First-principles data

* NO adsorbed on Al-terminated θ-CuAl2(001): detailed balance with unit sticking on rev-vdW-DF2 (remark: this method missed its lab check on binding energies; some starts fell apart, so it may be short-lived) log10 k_des (s⁻¹) at 200 °C -18.2, log10 k_des (s⁻¹) at 300 °C -12.1, log10 k_des (s⁻¹) at 400 °C -7.8
* C₂H₂ on (110)-oriented tetragonal MoSi₂ with a mixed Mo/Si terminating layer: detailed balance with unit sticking on optB88-vdW//rev-vdW-DF2 (remark: the same calculation in rev-vdW-DF2 missed its lab check on binding energies) log10 k_des (s⁻¹) at 200 °C -14.1, log10 k_des (s⁻¹) at 300 °C -8.6, log10 k_des (s⁻¹) at 400 °C -4.8
* N₂H₄ adsorbed on the Mo(111) surface: detailed balance with unit sticking on optB88-vdW//rev-vdW-DF2 (remark: the same calculation in rev-vdW-DF2 missed its lab check on binding energies) log10 k_des (s⁻¹) at 200 °C 2.0, log10 k_des (s⁻¹) at 300 °C 4.6, log10 k_des (s⁻¹) at 400 °C 6.3
* Cl adatom on Ir(111): detailed balance with unit sticking on rev-vdW-DF2 (remark: this method missed its lab check on binding energies) log10 k_des (s⁻¹) at 200 °C -19.5, log10 k_des (s⁻¹) at 300 °C -13.6, log10 k_des (s⁻¹) at 400 °C -9.4
* CH₃NHCHCH₂ adsorbed on the Rh(111) surface: detailed balance with unit sticking on optB88-vdW//rev-vdW-DF2 (remark: the same calculation in rev-vdW-DF2 missed its lab check on binding energies) log10 k_des (s⁻¹) at 200 °C -1.8, log10 k_des (s⁻¹) at 300 °C 1.7, log10 k_des (s⁻¹) at 400 °C 4.1
* adsorbed Nb(CH₃O)₅ on Si-terminated NbSi₂(10-12): detailed balance with unit sticking on r2SCAN+rVV10//rev-vdW-DF2 (remark: the same calculation in rev-vdW-DF2 missed its lab check on binding energies) log10 k_des (s⁻¹) at 200 °C -7.0, log10 k_des (s⁻¹) at 300 °C -1.9, log10 k_des (s⁻¹) at 400 °C 1.7
* TaF₄ adsorbed on the nitrogen-terminated (10-11) face of epsilon-phase TaN: detailed balance with unit sticking on r2SCAN+rVV10//rev-vdW-DF2 (remark: the same calculation in rev-vdW-DF2 missed its lab check on binding energies) log10 k_des (s⁻¹) at 200 °C -32.7, log10 k_des (s⁻¹) at 300 °C -23.8, log10 k_des (s⁻¹) at 400 °C -17.6
* NH3 adsorbed on Ru(10-11): detailed balance with unit sticking on rev-vdW-DF2 (remark: this method missed its lab check on binding energies) log10 k_des (s⁻¹) at 200 °C 3.1, log10 k_des (s⁻¹) at 300 °C 5.1, log10 k_des (s⁻¹) at 400 °C 6.5